Crystal & Space group & Functional & Remark & Pugh's ratio B/G & P-wave velocity V$_{P}$ [km s⁻¹] & Shear wave velocity [km s⁻¹] & Average elastic wave velocity v$_{m}$ [km s⁻¹] & Debye temperature θ$_{D}$ [K] & Minimum lattice thermal conductivity κ$_{min}$ [W/(m·K)] \\
\hline
monoclinic AsCd$_{2}$P$_{3}$Si$_{2}$ & C2 & r2SCAN meta-GGA & - & 1.96 & 5.59 & 3.08 & 3.43 & 365 & 0.84 \\
C11H11BF2O3S & P-1 & r²SCAN+rVV10 & - & 2.76 & 3.40 & 1.68 & 1.89 & 264 & 0.83 \\
rhombohedral La$_{3}$S$_{6}$Y & R$\bar{3}$ & r²SCAN+rVV10 & - & 3.40 & 4.69 & 2.15 & 2.43 & 236 & 0.53 \\
monoclinic AuGaNb & P2$_{1}$/m & r2SCAN meta-GGA & metallic, and in good metals electrons carry most of the heat & 2.76 & 4.33 & 2.14 & 2.40 & 279 & 0.73 \\